| crystal | method | remark | result |
|---|---|---|---|
| TiAl2 on GaN(0001) | DFT-r2SCAN | - | interfacial energy -0.60 J m-2 |
| B2 TiTc(110) on rhombohedral MgPSe3(0001) | r2SCAN+rVV10 with HSE06 band edges | this method failed a lab check: a barrier's change between two metals on one substrate | electron injection barrier 1.63 eV; hole injection barrier 1.38 eV |
| interface between BaLu and Al2O3 | DFT-r2SCAN | a learned potential made the glass | metal work function after separation from the dielectric 2.383 eV; unrelaxed work of adhesion 2.715 J m-2 |
| film of fcc Au(111) on hexagonal InGaO3(0001) | r2SCAN+rVV10 | this method failed a lab check: work of separation | work of separation 0.62 J m-2 |
| film of hexagonal AuSn(10-11) on tetragonal NaMgAs(001) | r2SCAN+rVV10 | this method failed a lab check: work of separation | work of separation 1.06 J m-2 |
| Sb(0001) on a ThH2-structured Pt2Si(101) substrate | r2SCAN+rVV10 | this method failed its lab check | work of separation 1.38 J m-2; min(W_sep, 2γ_metal) 0.60 J m-2; Young–Dupré contact angle 0 deg |
| film of tetragonal TiAl3(001) on orthorhombic BaTiO3(010) | r2SCAN+rVV10 | this method failed a lab check: work of separation | work of separation 1.68 J m-2 |
| VB in contact with SiGe(110) | r2SCAN with HSE06 band edges | this method failed its lab check | electron injection barrier 0.73 eV; hole injection barrier 0.30 eV |